First-principles data

Task: estimate the DD-RSH-CAM result for a Si<sub>N</sub> center in YAl<sub>3</sub>N<sub>4</sub> in Cm, #8 (an ordered alloy, on the 2a site with 4 Al neighbours at a mean 2.02 Å) (remark: this charge state isn't settled).
Answer: nearest-neighbor Si-Al distance (charge state -1) 2.38 Å and displacement of Si from the lattice site in charge state -1 0.16 Å

Q: What does r2SCAN + Landauer transport give for the asymmetrical tilt grain boundary Σ3 (22-1)/(001), rotation axis [1-10], in fcc Au (remark: this method missed its lab check)?
A: The ASR (area-specific resistance) is 0.199 fΩ m², the mean probability of electron backscattering into the (22-1) grain for incidence from that grain is 15.0 %, the mean probability of electron backscattering into the (001) grain for incidence from that grain is 14.5 % and the Landauer G/A is 0.7418 ×10¹⁵ S/m².

Task: estimate the rev-vdW-DF2 result for the reaction Al(iPr-amd)(CH3)2* → Al(CH3)2* + iPr-amd* on Al-terminated θ-CuAl2(001) (iPr-amd: N,N'-diisopropylacetamidinate) (remark: this method puts whole depositions too far uphill).
Answer: energy change of the surface reaction, each species adsorbed on its own -0.14 eV

Task: estimate the ωB97M-V//ωB97X-D3(BJ) result for the gas-phase dissociative ionization e⁻ + TiF4(OMe2) → TiF4⁺ + Me2O + 2 e⁻ (remark: not checked against measurements).
Answer: thermochemical onset at 0 K 15.02 eV

Q: What does r2SCAN+rVV10 give for initially clean AlN(10-10) with 4.3 nm⁻² of N replaced, each by 3 F (0.93 nm² cell) (remark: a rebuilt layer, which a real surface needn't reach)?
A: The shift of the vacuum level from the unmodified surface, relative to the potential deep in the slab is 2.15 eV.

Task: estimate the rev-vdW-DF2 result for the reaction AlI* + H* → Al* + HI* on Mo(110) (remark: this method puts whole depositions too far uphill).
Answer: energy change of the surface reaction, each species adsorbed on its own 1.97 eV

Task: estimate the rev-vdW-DF2 on r2SCAN+rVV10 geometries result for the reaction Si-Si + H2 → Si-H + H-Si of one molecule with one Si-Si bond in non-crystalline SiC hydrogenated to 42 at.% H (cell formula Si<sub>40</sub>C<sub>44</sub>H<sub>60</sub>) (at one 2.4 Å bond picked for a low transition state, with the attacked Si bonded to 3 C and 1 Si, and the leaving Si to 3 C and 1 Si at angles of 96°, 101° and 118° to the bond) (remark: not checked against measurements; the glass is a bond-switching model).
Answer: energy of the pre-reaction complex relative to the gas-phase molecule and the bare glass -0.12 eV

Q: What does r²SCAN give for an O atom (bonded to 3 Ga and 1 Zn; 3.50 Å from the defect) at interstitial H (charge +1; as a hydroxyl; nearest metals Zn at 2.4 Å, Ga at 2.6 Å, Ga at 2.6 Å, Zn at 2.8 Å and Zn at 2.8 Å) in amorphous Ga-Zn oxide (Ga:Zn = 5:1) (remark: such values missed their lab check; a learned potential made the glass)?
A: The oxygen-17 quadrupolar coupling C_Q is 2.37 MHz and the quadrupolar asymmetry parameter η<sub>Q</sub> is 0.42.

Q: What does ωB97X-D3(BJ) give for the transition state of the gas-phase reaction CH3C(O)OH + Si(OCH3)(OSiH3)3 → CH3OH + Si(OSiH3)3(OC(O)(CH3)) (singlet path; second reactant: a molecular model of a methoxy group; surface modeled: silica)?
A: The distance between the Si and O atoms of the bond being made is 1.80 Å and the BO_Mayer(Si–O) of the forming bond is 0.80.

Q: What does r2SCAN+rVV10 give for the reaction MoCl5 → MoCl4* + Cl* at a full inhibitor layer of (dimethylamino)dimethyl(octyl)silane (bound by SiMe2(nOct)(NMe2) + H* → SiC10H23* + C2H7N; 2.7 per nm²), less one molecule per cell, on amorphous Al<sub>2</sub>O<sub>3</sub> film surface with an areal OH density of 7.2/nm² (1.11 nm² cell) (remark: not checked against measurements; energies may be too low, as the slab itself rearranged; from a constrained structure, not a true saddle; one patch of a glass that a learned potential made; the slab has a lower form; the top may be a constrained point on the way into the layer)?
A: The energy of the transition state with respect to the separated reactants is -0.61 eV and the shift of the transition-state energy by the inhibitor, inhibited less uninhibited surface, each at its best site is 1.15 eV.

Q: What does ωB97M-V/SMD//B3LYP-D4 give for the transition state in the aqueous cleavage of the Si-H bond of Si(BH3⁻)(SiH3)(OH)-H (a cluster model of silicon with boron) by water (3 further explicit waters, in pure water, direct path with no adduct; at this point: Si-O forms, Si-H breaks and 3 H transfers)?
A: The WBI of the Si–H bond to the leaving group is 0.28, the central Si atomic charge (IAO) is 1.06 e, the partial charge on the leaving hydrogen from intrinsic atomic orbital analysis is -0.42 e and the Wiberg bond order of the Si–O bond being formed is 0.60.

Task: estimate the LAK on r2SCAN geometries result for an O atom (bonded to 1 In, 1 Ga and 1 Zn; 2.96 Å from the defect) at interstitial H (charge -1; as a hydroxyl; nearest metals Zn at 2.1 Å, Ga at 2.4 Å, In at 2.5 Å, Zn at 2.6 Å and Zn at 2.7 Å) in amorphous InGaZnO4 (remark: such values missed their lab check; a learned potential made the glass; metals trap two of the electrons, and in HSE06 such forms are almost never as stable as charge +1; includes a lasting rearrangement of the glass).
Answer: oxygen-17 quadrupolar coupling C_Q 5.63 MHz

Task: estimate the HSE06 at r2SCAN's lattice result for the Pt<sub>Si</sub>-C<sub>Si</sub> associate in diamond cubic silicon (charge 0, C3v symmetry).
Answer: ⟨d(C–Si)⟩ (defect C, 3 neighbors, 64-site cell, 1 k-point) 1.967 Å

Q: What does HSE06 ΔSCF on r2SCAN+rVV10 geometries give for a surface Hf atom (bonded to 6 O, and to O of the adsorbate; 1.3 Å below the adsorbate-free surface's top heavy atom) beside intact adsorbed iPrOH on clean m-HfO<sub>2</sub>(-111) (coverage 0.76 per nm²) (remark: its lab check passed, but had no case like this; less sure for a transition metal in a compound)?
A: The ΔBE(Hf 4f7/2) vs. the substrate peak is 0.08 eV.

Task: estimate the B2GP-PLYP-D3(BJ)//ωB97X-D3(BJ) result for gaseous InCpCl2 (name: dichloro(cyclopentadienyl)indium) (remark: not checked against measurements).
Answer: vertical ionization potential 9.15 eV, adiabatic IP (cation undergoes rearrangement) 8.47 eV, EA_vert 0.57 eV, AEA with rearrangement upon electron attachment 1.96 eV and E(neutral) − E(anion) at the rearranged anion geometry 3.27 eV

Q: What does DD-RSH-CAM give for a Cr<sub>Si</sub> center in sinoite (disilicon dinitride oxide) (remark: a charge may not be stable; a further charge may be stable; the carriers may be the host's own; this method missed its lab check)?
A: The most positive stable charge state is 2 e.

Task: estimate the r2SCAN+rVV10 result for Al adatom on substrate-free graphene with a V<sub>2</sub> (divacancy) defect (where it lands) (remark: this method missed its lab check).
Answer: normal distance to the central plane of the 2D layer 2.07 Å

Q: What does r2SCAN ΔSCF give for an Al atom (bonded to 4 O at 1.75 to 1.78 Å; 3.0 Å into the amorphous Al2O3 from the electrode's outer plane) in a stack of amorphous Al2O3 between W(110) electrodes with 6.2 more O per nm² (remark: atoms' shifts narrowly missed their lab check; one small model of the interface; the stack has a lower, rebuilt form; the oxide's binding energies are probably too high)?
A: The Al 2p core-level binding energy referenced to E<sub>F</sub> and calibrated against one experimental peak is 75.43 eV.

Q: What does r2SCAN-D4//ωB97X-D3(BJ) give for the gas-phase dissociative electron attachment e⁻ + SnMeBr2 → SnBr2⁻ + CH3 (remark: not checked against measurements)?
A: The thermochemical onset at 0 K is -0.82 eV.

Q: What does r2SCAN+rVV10 give for cation-deficient wurtzite AlN with 2.08% of cation sites vacant to compensate Si on 6.25% of cation sites (stress-free, one quasi-random Al44Si3N48 cell)?
A: The effective coordination number of aluminum is 4.0, the average length of bonds to Al is 1.885 Å, the effective coordination number of silicon is 3.9, the average length of bonds to Si is 1.764 Å, the effective coordination number of nitrogen is 3.9 and the average length of bonds to N is 1.875 Å.

Q: What does r2SCAN on r2SCAN+rVV10 geometries give for free-standing ZrO<sub>2</sub>(111) (cubic P-43m parent phase, thickness of 5 cation layers) (with 1 HF taken up on each face per 45 Å² cell) (remark: not checked against measurements)?
A: The bulk energy difference ΔE, parent phase minus monoclinic (P21/c) phase is 112.2 meV per cation.

Task: estimate the HSE06 on r2SCAN geometries result for an O atom (bonded to 1 In and 2 Ga; 3.90 Å from the defect) at interstitial H (charge +1; as a hydroxyl; nearest metals Ga at 2.4 Å, In at 2.6 Å, In at 2.6 Å, In at 2.9 Å and In at 3.2 Å) in amorphous In-Ga-O with In:Ga = 1:1 (remark: such values missed their lab check; a learned potential made the glass).
Answer: oxygen-17 quadrupolar coupling C_Q -4.37 MHz

Q: What does r²SCAN give for a Mg<sub>Cu</sub> center in cuprite copper(I) oxide (charge +1, atom: O with 3 Cu at 1.85 to 1.87 Å and 1 Mg at 1.94 Å, 1.6 Å from the defect)?
A: The ground-state partial charge on oxygen from Bader analysis is -1.22 e and the change in O Bader charge relative to the perfect crystal is -0.12 e.

Task: estimate the HSE06 on r2SCAN geometries result for an O atom (bonded to 4 Ga; 3.18 Å from the defect) at an O vacancy holding one H (charge +1; as H on metal; the missing O was bonded to 3 Ga; nearest metals Ga at 1.8 Å, Ga at 2.0 Å, Ga at 2.2 Å, Ga at 3.1 Å and Zn at 3.1 Å) in amorphous mixed oxide of indium, gallium and zinc in the atomic proportions 1:4:1 (remark: such values missed their lab check; a learned potential made the glass).
Answer: oxygen-17 quadrupolar coupling C_Q -3.11 MHz

Task: estimate the r²SCAN result for oxygen vacancy in amorphous In–Zn–O (In:Zn = 1:3) (153-atom sample no. 1) (remark: a learned potential made the glass; not checked against measurements).
Answer: effective long-range hopping barrier with the deepest site as energy zero, charge +2 0.90 eV

Task: estimate the PBEsol on r2SCAN geometries result for an added Ba atom in organosilicate glass (SiCOH), methyl-to-silicon ratio 2:3 (charge +1, Fermi level at mid-gap, mean over cells' lowest sites) (remark: not checked against measurements; the glass is a bond-switching model).
Answer: formation energy in the Ba-rich limit (bulk Ba reference) -0.54 eV and solution energy relative to an isolated Ba atom -2.65 eV

Q: What does optB88-vdW//rev-vdW-DF2 give for BH on Rh(111) (1.01 nm² cell)?
A: The mean energy of formation per adsorbate from BH<sub>3</sub>(g) and H<sub>2</sub>(g) at 15.9 per nm² is -1.74 eV, the mean energy of formation per adsorbate from BH<sub>3</sub>(g) and H<sub>2</sub>(g) at 17.9 per nm² is -1.53 eV, the mean energy of formation per adsorbate from BH<sub>3</sub>(g) and H<sub>2</sub>(g) at 19.9 per nm² is -1.40 eV and the mean energy of formation per adsorbate from BH<sub>3</sub>(g) and H<sub>2</sub>(g) at 23.8 per nm² is -1.08 eV.

Task: estimate the rev-vdW-DF2 result for an ordered monolayer of the phosphonic acid C6H7O3P (R-PO(OH)2 → RPO3* + H2, R = phenyl) on clean Cu(111) (5.21 molecules per nm², 2 per cell) (remark: includes a rearrangement of the surface; without spin, though the layer may be magnetic).
Answer: mean number of surface anchoring bonds 5 per molecule and avg. bond length, adsorbate O to substrate Cu 2.02 Å

Task: estimate the PBE0-D3(BJ) on r2SCAN+rVV10 geometries result for the reaction Si-N + HF → Si-F + H-N of one molecule with one Si-N bond in a-SiCN:H (21 at.% H, Si<sub>46</sub>N<sub>32</sub>C<sub>26</sub>H<sub>28</sub>) (at one 1.81 Å bond picked for a low transition state, with the attacked Si bonded to 2 N and 2 C, and the leaving N to 3 Si at angles of 95° and 130° to the bond) (remark: the glass is a bond-switching model; this glass's gap and easiest reactions may be those of defects).
Answer: theoretical supercell bandgap at the Γ point prior to insertion of the molecule 4.65 eV, theoretical zone-centre energy gap of the cell before the neighbouring molecule reacts 4.66 eV and theoretical zone-center band gap of the reacted supercell 4.70 eV

Q: What does r²SCAN give for the C<sub>i</sub>-Si<sub>C</sub> associate in cubic diamond (carbon) (charge -2) (remark: such values missed their lab check)?
A: The initial-state C 1s core-level binding energy shift relative to the pristine crystal for an atom 2.6 Å from the defect center is -2.71 eV, the initial-state C 1s core-level binding energy shift relative to the pristine crystal for an atom 2.8 Å from the defect center is -2.99 eV, the initial-state chemical shift of the C 1s binding energy with respect to the defect-free host, averaged over 2 atoms located 3.0 Å from the center of the defect is -1.65 eV and the initial-state chemical shift of the C 1s binding energy with respect to the defect-free host, averaged over 2 atoms located 3.1 Å from the center of the defect is -1.72 eV.

Task: estimate the PBE0-D3(BJ)//ωB97X-D3(BJ) result for the gas-phase dissociation HCOOH → HOCO + H (parent molecule: formic acid) (remark: not checked against measurements).
Answer: bond dissociation energy (BDE) at 0 K 4.10 eV

Q: What does rev-vdW-DF2 on r2SCAN+rVV10 geometries give for single Pb atom on freestanding pristine monolayer 1T-HfSe<sub>2</sub> (remark: not checked against measurements; may not be converged; assumes that the spin changes freely)?
A: The activation energy for penetration of the sheet from the site where it lands is 3.77 eV.